Computed values

Q: What does B3LYP-D4/C-PCM give for the transition state in the aqueous cleavage of the Ge-H bond of GeH(GeH3)2-H (a cluster model of germanium) by F⁻ (1 further explicit water, etchant at 1 mol/L, direct path with no adduct; at this point: Ge-F forms, Ge-H breaks and H transfer)?
A: The Ge-H distance (bond to the leaving group) is 2.291 Å, the magnitude of the imaginary frequency is 328 cm-1, the Ge-F distance (forming bond) is 1.871 Å and the angle between the forming bond and the bond to the leaving group is 175 degrees.

Task: estimate the ωB97X-D3(BJ) result for gaseous GeH2FCl (name: chlorofluorogermane).
Answer: Ge-H distance (center to ligand) 1.524 Å, Ge-F distance 1.733 Å, Ge-Cl distance 2.129 Å, Cl-Ge-F angle 106 degrees, Cl-Ge-H angle 109 degrees and F-Ge-H angle 107 degrees

Task: estimate the ωB97X-D3(BJ) result for the insertion GeH4(g) + SiH2(g) → GeH3SiH3(g).
Answer: Ge-H distance (reacting bond in the first reactant) 1.53 Å, Ge-H Mayer bond order (reacting bond in the first reactant) 0.96 and Hirshfeld charge on the Ge in the first reactant 0.24 e

Task: estimate the ωB97X-D3(BJ) result for gaseous GeH2(NMe2)2⁺ (doublet, cation of: bis(dimethylamino)germane).
Answer: Ge-H distance (center to ligand) 1.525 Å, shortest Ge-N distance (center to ligand) 1.770 Å, longest Ge-N distance (center to ligand) 2.002 Å, H-Ge-H angle 119 degrees, smallest H-Ge-N angle 99 degrees and largest H-Ge-N angle 115 degrees

Q: What does ωB97X-D3(BJ) give for gaseous GeH(OH)3⁺ (doublet, cation of: trihydroxygermane)?
A: The Ge-H distance (center to ligand) is 1.509 Å, the shortest Ge-O distance (center to ligand) is 1.709 Å, the longest Ge-O distance (center to ligand) is 1.822 Å, the smallest H-Ge-O angle is 113 degrees, the largest H-Ge-O angle is 126 degrees and the smallest O-Ge-O angle is 75 degrees.

Task: estimate the ωB97X-D3(BJ) result for gaseous GeH(NMe2)2 (name: bis(dimethylamido)hydridogermanium).
Answer: Ge-H distance (center to ligand) 1.564 Å, shortest Ge-N distance (center to ligand) 1.844 Å, longest Ge-N distance (center to ligand) 1.854 Å, smallest H-Ge-N angle 105 degrees, largest H-Ge-N angle 106 degrees and N-Ge-N angle 107 degrees

Task: estimate the ωB97X-D3(BJ) result for gaseous GeHEt (name: ethylhydridogermanium).
Answer: Ge-H distance (center to ligand) 1.593 Å, Ge-C distance (center to ligand) 1.985 Å and C-Ge-H angle 94 degrees

Q: What does ωB97X-D3(BJ) give for gaseous GeHMe2⁺ (singlet, cation of: hydridodimethylgermanium)?
A: The Ge-H distance (center to ligand) is 1.526 Å, the Ge-C distance (center to ligand) is 1.904 Å, the C-Ge-C angle is 124 degrees and the C-Ge-H angle is 118 degrees.